Simulation summary

## Hg3 S2 Se1 (Cmc21)
OFR2 results
theoretical energy gap: 0.00 eV

## Cs2PtCl2Br2 (Pmm2), -2% biaxial strain in the (001) plane
PET-OMAD-S (machine-learned potential) results
strain energy per atom: 2.236 meV/atom
avg. in-plane stress (+ = tension): -0.488 GPa

## Ca1 Cu4 Zn2 (I4/mmm)
N12 results
average volume per atom: 14.7 Å³ per atom

## TaZrVN3 (P-6), on the lattice of TaNbVN3
DFT-PBEsol results
electronic density of states near the Fermi level (within about 0.2 eV): 0.389 states/eV per atom
Drude plasma energy ħω_p averaged over directions: 3.275 eV
ħω_p,ab: 3.026 eV
ω_p ∥ c: 3.724 eV
mean ρ_0 × λ over crystal directions: 18.50 10⁻¹⁶ Ω m²
basal-plane resistivity scaling figure of merit (ρ_0λ): 24.33 10⁻¹⁶ Ω m²

## Hf2 O6 Pb1 Sn1 (R3m)
DFT-r2SCAN results
mean clamped-ion dielectric constant: 5.250
long-wavelength refractive index n_∞ averaged over polarisation directions: 2.291

## Ba1 Sb2 Sr2 (P-3m1)
DFT-PBEsol results
average volume per atom: 39.0 Å³ per atom

## LiBSnO4 (I-4)
MACE-MPA-0+D3(BJ) (machine-learned potential) results
minimum optical phonon frequency ω_min at the Γ point (imaginary modes negative): 179.9 cm⁻¹

## Ge3 Si1 Sr1 (I4mm)
PET-MAD-S 1.6 (machine-learned potential) results
K_0: 58 GPa

## Pb4Cd2Se5S (C2/m)
DFT-HSE06 results
remark: doubtful: it includes the strain energy of another functional's geometry
E_mix (ref. Pb2CdS3 and Pb2CdSe3, both Immm): 1.025 meV/atom

## Ir3 Mg1 (Cmmm)
HSE12 results
average volume per atom: 14.2 Å³ per atom

## Sc2Y3AlN6 (Cmmm)
DFT-r2SCAN results
average volume per atom: 12.7 Å³ per atom

## beta-beryllium oxide, under an applied pressure of 2.5 GPa
DFT-r2SCAN results
lattice parameter a: 4.592 angstrom
unit-cell edge length c: 2.677 angstrom
ρ: 2.943 g cm⁻³
average nearest-neighbor distance: 1.608 angstrom
shortest Be nearest-neighbour distance: 1.608 angstrom
d_max from Be to its first coordination shell: 1.667 angstrom
experiment: BeO (rutile, P42/mnm) at ambient pressure: density 2.69 g/cm³ (high-temperature form, above about 2050 C); BeO (β, P42/mnm) at ambient pressure: a = 4.75, c = 2.74 Å (high-temperature phase, prepared at 2100 C, X-ray diffraction)